Simulation summary

According to r2SCAN ΔSCF on r2SCAN+rVV10 geometries, a surface O atom (bonded to 2 H and Hf; donating 2 H bonds to O; 0.1 Å above the adsorbate-free surface's top heavy atom) beside reacted acetylacetone (enol) (split into C5H7O2 (on Hf) and H (on O)) on hydroxylated monoclinic HfO2(-111) surface (2.3 terminal OH/nm², 2.3 bridging OH/nm²) (0.76 nm⁻² coverage) (remark: its lab check passed, but had no case like this; other products may be lower) has an O 1s BE (vs. E_vac of the adsorbate-free surface, one-point calibration to experiment) of 538.26 eV, an O 1s CLS relative to the substrate component of 3.06 eV, an initial-state contribution to the O 1s core-level shift relative to the substrate peak of 1.36 eV and an O 1s XPS shift due to final-state effects, measured from the substrate's own peak of 1.70 eV.
According to LAK on r2SCAN geometries, an O atom (bonded to 2 In and 2 Ga; 2.98 Å from the defect) at interstitial H (charge +1; as a hydroxyl; nearest metals Ga at 2.4 Å, Ga at 2.5 Å, In at 2.7 Å, Ga at 2.8 Å and In at 3.5 Å) in low-density amorphous InGaZnO4 (5.53 g/cm³) (remark: such values missed their lab check; a learned potential made the glass) has a ¹⁷O C_Q of -2.90 MHz.
At the a collision-limit estimate on ωB97M(2)//PBE0-D3(BJ) level, the gas-phase reaction ZrFCl3 → ZrCl3 + F (remark: not checked against measurements) shows a log10 of the upper-bound first-order rate constant (s⁻¹) in the high-pressure limit at 200 °C of -52.4, a log10 of the upper-bound first-order rate constant (s⁻¹) in the high-pressure limit at 300 °C of -40.3 and a log10 of the upper-bound first-order rate constant (s⁻¹) in the high-pressure limit at 400 °C of -31.9.
At the RPBE level, a 3-atom Ag cluster on TiN(111), with a full layer of NH in the places of the next N (lowest form found, unreacted with the surface) (remark: the same calculation in r2SCAN+rVV10 missed its lab check; an idealized termination) shows an average adatom–adatom binding energy per atom of the cluster, isolated-adatom reference (positive = attractive) of 0.62 eV, an adatom detachment energy (one atom, final state an isolated adatom) of 0.84 eV, an E/atom above the bulk metal of 1.07 eV and an average binding energy per atom of the supported cluster, free-atom reference (positive = bound) of 0.95 eV.
At the RPBE on rescaled r2SCAN geometries level, a freestanding [110]-oriented nanowire, 0.87 nm in diameter, of CoSi2 (Fm-3m) (modeled as a periodic Co6Si12 cell of 18 atoms) (remark: this method missed its lab check on elements' work functions) shows a work function Φ of 4.59 eV.
At the LAK level, interstitial O in a stack of amorphous HfO2 between Pt(111) electrodes (2.9 Å inside the electrode from interface 1, 9.9×10¹³ per cm²) (remark: one site in one model; run without spin; not checked against measurements) shows an E_f(EF,electrode) relative to molecular O2 of 0.97 eV.
At the optB88-vdW//rev-vdW-DF2 level, the dissociation of adsorbed Al(CH3CH(CH2)CH3)2Cl into adsorbed Al(CH3CH(CH2)CH3)Cl and CH3CH(CH2)CH3 on Al-terminated RuAl(100) (remark: the same calculation in rev-vdW-DF2 missed its lab check) shows an activation barrier relative to the adsorbed reactant of 0.76 eV and an apparent activation barrier, referenced to the gas-phase reactant of -1.36 eV.
According to r2SCAN+rVV10, α-quartz SiO2(0001) terminated by 9.7 geminal silanols per nm², after OH → Cl exchange of 3.5 per nm² (1.44 nm² surface cell) has a change in vacuum level on surface modification, aligned to the potential in the slab interior of 0.13 eV.
At the rev-vdW-DF2 level, CH3C(C)CHC(CH3)CO adsorbed on Ru(0001) (remark: this method missed its lab check) shows a formation energy referenced to gas-phase CH4, H2O and H2 of 4.96 eV.
According to ωB97M-V//ωB97X-D3(BJ), the gas-phase dissociation GeH2(iPr)⁺ → GeH2 + iPr⁺ (remark: not checked against measurements) has a fragmentation energy at 0 K of 2.01 eV.
At the DLPNO-CCSD(T)/CBS//B3LYP-D4 plus ωB97M-V/SMD solvation level, the aqueous cleavage of the B-N bond of B(OH)2-NHBH2 (a cluster model of boron nitride) by HF2⁻ (3 additional explicit water molecules, 1 M etchant, associative mechanism) (remark: this method missed its lab check) shows a reactant-complex free energy at 25 °C, referenced to the free reactants of 16.0 kJ/mol, a Gibbs free energy of the first transition state (B-F bond formation) relative to the separated reactants at 25 °C of 49.4 kJ/mol, a G(first intermediate, adduct) − G(separated reactants) at 25 °C of 26.5 kJ/mol, a ΔG(separated reactants → TS2) at 25 °C (H transfer) of 67.4 kJ/mol, a Gibbs free energy of the second intermediate (adduct) relative to the separated reactants at 25 °C of 63.0 kJ/mol and a Gibbs free energy change from the separated reactants to the product complex at 25 °C of -33.5 kJ/mol.
At the CCSD(T)//ωB97X-D3(BJ) level, TiOCl2 → TiCl2 + O (gas phase) (remark: not checked against measurements; some of this molecule's thresholds have a large triples correction) shows a dissociation energy at 0 K of 6.85 eV.
At the ωB97M-V//r2SCAN+rVV10 level, SiMe3F adsorbed on fluorinated α-Al2O3(0001), with 15.3 bridging F per nm² (adsorbed as the whole molecule, 0.73 per square nanometre) (remark: not checked against measurements) shows an Ead (negative values indicate attraction to the surface) of -0.35 eV.
At the r2SCAN meta-GGA level, a C-for-O substitution (C_O) in monoclinic Ga2O3 (oxygen site having 3 gallium neighbours, mean distance 1.87 Å, excess of spin-up over spin-down worth 0 μB at charge 0 and 1 μB at charge -1) shows a ΔQ in the one-dimensional configuration coordinate diagram (0/-1) of 3.90 amu^½ Å and a maximum atomic displacement between charge states 0 and -1 of 0.61 Å.
According to ωB97M-V/SMD//B3LYP-D4, the third intermediate in the aqueous cleavage of the Mo-O bond of MoO2(OH)-OMoO2OH (a cluster model of MoO3) by acetic acid (3 further explicit waters, etchant at 1 mol/L, a path on which the metal first binds the new group; at this point: with the bond whole and a new group other than water on the metal) has a WBI of the Mo–O bond to the leaving group of 0.15, an IAO charge on the central Mo atom of 1.87 e and an IAO partial charge of the leaving oxygen atom of -0.80 e.
According to ωB97M-V//ωB97X-D3(BJ), the gas-phase dissociation SiH(OEt)3⁺ → SiH(OEt)2⁺ + OEt (remark: not checked against measurements; a structure keeps a stray imaginary mode) has a fragmentation energy at 0 K of 1.78 eV.
At the B2GP-PLYP-D3(BJ)//ωB97X-D3(BJ) level, the gas-phase dissociative ionization e⁻ + AlBr3(SMe2) → AlBr3 + Me2S⁺ + 2 e⁻ (remark: not checked against measurements) shows an Eth (thermochemical, 0 K) of 9.83 eV.
According to ωB97M-V/SMD//B3LYP-D4, the aqueous reaction SiF3-OH + H3PO4 (Si-O bond cleavage) (3 additional explicit water molecules, 1 M etchant, associative mechanism) (remark: this method missed its lab check) has an electronic energy of TS4 (Si–O bond cleavage) relative to the separated reactants of -26.9 kJ/mol.
According to one-shot HSE06 on r2SCAN+rVV10 orbitals and geometries, an isolated slab of 3 cation layers cleaved from bulk rutile TiO2 (P42/mnm) along the (100) plane (before adsorption) (remark: not checked against measurements; one-shot gaps come out too wide in this compound; the k-mesh can miss a band edge) has an average bulk-based EA of the two surfaces of 4.67 eV.
At the ωB97X-D3(BJ) level, the gas-phase silylation MoH2Cp2 + SiH4 → MoH(SiH3)Cp2 + H2 shows a molar activation entropy from infinitely separated reactants along the singlet reaction path at 1 bar and 298 K of -155.4 J/(mol K) and a ZPE(TS) − ΣZPE(isolated reactants) for the singlet path of -0.6 kJ/mol.
At the rev-vdW-DF2 level, the reaction AlH2(N(CH3)2)* → AlH(N(CH3)2)* + H* on Al/Rh-terminated RhAl(110) (remark: this method missed its lab check) shows an activation barrier relative to the adsorbed reactant of 0.03 eV and an apparent activation barrier, referenced to the gas-phase reactant of -3.16 eV.
According to HSE06 on r2SCAN geometries, interstitial magnesium at an a-type threading edge dislocation (TED) in GaN (P6_3mc) (Burgers vector 1/3⟨11-20⟩, line along [0001], glide plane (1-100), core structure: 5/7 ring, one defect per 10.4 Å of line) (remark: the same calculation in r2SCAN missed its lab check in Si; the core shifts or is rebuilt, so it depends on the defects' spacing) has a segregation energy to the dislocation with EF at VBM + 1.6 eV, sign chosen so that positive means attraction of 3.99 eV and a segregation energy to the dislocation with EF at VBM + 2.8 eV, sign chosen so that positive means attraction of 6.94 eV.
According to r2SCAN+rVV10, bulk P4mm BaTiO3 (at -2% biaxial strain in its (001) plane) (remark: not checked against measurements) has an edge a of its 5-atom cell of 3.886 Å, an edge b of its 5-atom cell of 3.886 Å and an edge c of its 5-atom cell of 4.187 Å.
According to CCSD(T)//PBE0-D3(BJ), the gas-phase reaction IrCp(CO)(PF3) → IrCp(PF3) + CO (remark: not checked against measurements) has a bond dissociation enthalpy at 298 K of 293.5 kJ/mol.